DFT results

## FeLiSe<sub>2</sub> (Pna2<sub>1</sub>)
r²SCAN+rVV10 results
energy of formation: -0.8 eV/atom

## Co<sub>2</sub>Ga<sub>4</sub>Rh (I4/mmm), (1 1 0) surface plane
DFT (r2SCAN) results
surface energy: 1.2 J/m2

## Fe<sub>7</sub>K<sub>5</sub>O<sub>13</sub> (F23)
r²SCAN+U results
net moment: 0.2 μB/atom

## MoNPSe<sub>3</sub> (C2/m)
r²SCAN+rVV10 results
energy of formation: -0.4 eV/atom

## Ga<sub>2</sub>NbO<sub>5</sub> (P-1)
hybrid DFT (HSE06) results
remark: the magnetic order is undecided
largest atomic moment: 0.18 μB
magnetisation: 0.03 T

## ordered Zr<sub>0.5</sub>Ti<sub>0.5</sub>O<sub>2</sub> (P2/c)
DFT (r2SCAN) results
net moment: 0.0 μB/atom

## Ga2V3S6 (R32)
rev-vdW-DF2 results
density: 4.01 g/cm³
energy above competing phases: 82 meV/atom
states at Fermi level: 0.36 per eV per atom

## AgCuS<sub>2</sub>Sb<sub>2</sub>Te<sub>2</sub> (Cmc2<sub>1</sub>)
vdW-DF3-opt2 results
density: 6.05 g/cm³
energy above competing phases: 57 meV/atom

## GeNi<sub>9</sub> (Pmmm)
DFT (r2SCAN) results
energy of formation: 0.0 eV/atom

## Li<sub>6</sub>O<sub>4</sub> (P2/m)
DFT (r2SCAN) results
net moment: 0.0 μB/atom

## As<sub>3</sub>Co<sub>2</sub>Cu<sub>3</sub>Ni (P2<sub>1</sub>/m)
r²SCAN+rVV10 results
remark: the magnetic order is undecided
net moment: 0.1 μB/atom

## Ba<sub>2</sub>Cl<sub>4</sub>K<sub>2</sub>S (Cm)
DFT (r2SCAN) results
density: 3.07 g/cm³
energy above competing phases: 24 meV/atom
cohesive energy: 4.04 eV/atom

## B<sub>2</sub>CS<sub>2</sub>Si (P3m1)
hybrid DFT (HSE06) results
computed band gap: 2.8 eV

## MAX-phase Cr<sub>2</sub>GaN
DFT-PBEsol results
volume: 11 Å³/atom

## SrMnGa2O6 (P-3m1)
the learned potential PET-OMATPES, at its own relaxed structure and not DFT's results
volume in a learned potential, at its own relaxed structure: 11.49 Å³ per atom
formation energy in a learned potential, at its own relaxed structures: -2.228 eV per atom
energy above rivals in a learned potential, at its own relaxed structures: 113 meV per atom

## Au<sub>3</sub>LaNi<sub>2</sub>Sb<sub>4</sub> (Amm2)
r²SCAN+rVV10 results
density: 10.20 g/cm³
energy above competing phases: 278 meV/atom
cohesive energy: 3.87 eV/atom
states at Fermi level: 0.37 per eV per atom